Simulation summary

According to DFT (r2SCAN), TlNdMo2O8 (space group P4/nnc, tetragonal) has a root mean square atomic displacement (O, ∥ c, 298 K) of 0.113 Å and an rms vibrational amplitude of oxygen in a direction perpendicular to c at 298 K of 0.113 Å. At the DFT (r2SCAN) level, Ag2InGaS4 (space group I-4, tetragonal) shows a root mean square atomic displacement (Ag, ∥ c, 298 K) of 0.184 Å, an rms vibrational amplitude of silver in a direction perpendicular to c at 298 K of 0.174 Å, a root mean square atomic displacement (In, ∥ c, 298 K) of 0.116 Å, an rms vibrational amplitude of indium in a direction perpendicular to c at 298 K of 0.118 Å, a root mean square atomic displacement (Ga, ∥ c, 298 K) of 0.108 Å and an rms vibrational amplitude of gallium in a direction perpendicular to c at 298 K of 0.109 Å.